[HSE06] Cd3Zn5S6Te2 (space group P3m1): mean electron mass = 0.17 m_e
[PBEsol] K2TeO2F4 (space group I4/m): mean electron mass = 0.90 m_e
[r²SCAN+D3(BJ)] CF2OS (space group P21/c), -0.75% biaxial strain in the (010) plane: mean electron mass = 3.26 m_e
[HSE06+D3(BJ)] C18H4Cl4As4S4 (space group P-1), uniaxial strain ε = -3% along [001]: mean electron mass = 2.07 m_e
[r²SCAN+D4] C8H7NS2 (space group P21) (remark: doubtful): mean electron mass = 4.20 m_e
[PBEsol] W2Mo2SSe7 (space group P3m1): mean electron mass = 0.68 m_e
[vdW-DF2] Ba2Sr4N3H3 (space group C2/m), +0.5% equibiaxial strain in (010): mean electron mass = 0.58 m_e
[PBEsol] Cs2AgBr7 (space group I4/mmm): mean electron mass = 0.15 m_e
[LDA] C2Cl3N (space group P21/c), P = 1.5 GPa: mean electron mass = 1.11 m_e
[r2SCAN] MgIn2Se2Te2 (space group C2), -2.4% equibiaxial strain in (001): mean electron mass = 0.18 m_e
[MS2] CuAgSc2S3Te (space group Cm), fixed CuAgAl2S3Te cell: mean electron mass = 0.68 m_e
[rVV10] C15H10O2 (space group P-1), P = 1.5 GPa: mean electron mass = 1.45 m_e
[rev-vdW-DF2] ScHSSe (space group Cmc21): mean electron mass = 0.91 m_e
[MGGAC] thortveitite-type lutetium pyrosilicate, P = 3 GPa: mean electron mass = 0.50 m_e
[PBEsol] Cs3H2F (space group P-3m1): mean electron mass = 0.53 m_e
[r²SCAN+D3(BJ)] C18H16Cl2N4O2Te2 (space group P-1): mean electron mass = 1.74 m_e
[TM] Li2SiTe3 (space group Imm2): mean electron mass = 0.31 m_e
[rev-vdW-DF2] orthorhombic mercuric oxide, -2.4% equibiaxial strain in (010): mean electron mass = 0.77 m_e
[PBEsol] Cd4ZnS5 (space group R3m): mean electron mass = 0.12 m_e
[r2SCAN] Li4Nb4SO7 (space group Cm), +1.5% equibiaxial strain in (001) (remark: doubtful): mean electron mass = 2.65 m_e
[r²SCAN+D3(BJ)] monoclinic carbon tetrabromide (space group C2/c), P = 8 GPa: mean electron mass = 1.46 m_e
[r2SCAN] BeZn2SeTe2 (space group Imm2): mean electron mass = 0.40 m_e
[r2SCAN] In6WO12 (space group R-3): mean electron mass = 0.27 m_e
[PBEsol] R-niobium pentoxide (space group C2/m), uniaxial strain ε = +1.2% along [001]: mean electron mass = 0.66 m_e; vs measured: unstrained Nb2O5 (phase not stated): electron mass 3 m_e (density-of-states)